r²SCAN+rVV10 run on FeNiSb in R3m, Au_Ni, sublattice concentration 1/8 (remark: doubtful: it includes the strain energy of another functional's geometry) finished: substitution energy E_sub = 1.1 eV
r²SCAN run on Ti2CN (11-20) surface in R-3m, slab thickness = 4.5 Å finished: specific surface energy = 3.6 J/m^2
PET-OMat-S (machine-learned potential) run on BiIn2Ni6Sb in Pmm2 finished: incompressibility = 117 GPa
GGA-PBEsol run on NiPdSi2 (010) surface in Pmc21, slab thickness = 17.5 Å finished: average nearest-neighbor distance = 2.326 Å, slab thickness between the outermost nuclei = 16.36 Å, shortest interatomic contact = 2.287 Å
RPBE run on hexagonal close-packed Ru (0001) surface, slab thickness = 8.6 Å finished: specific surface energy = 2.4 J/m^2
rSCAN run on wurtzite GaP in P63mc finished: formation energy per atom = -0.5 eV per atom; vs measured: GaP (zincblende, F-43m): formation enthalpy = -102.5 kJ/mol (300 K)
r²SCAN run on MoIrO5 (010) surface in Amm2, slab thickness = 9.9 Å finished: WF = 5.3 eV
GGA-PBEsol run on Ni2YSi2 (100) surface in I4/mmm, slab thickness = 3.9 Å finished: electronic density of states near the Fermi level (within about 0.2 eV) = 0.774 states/eV per atom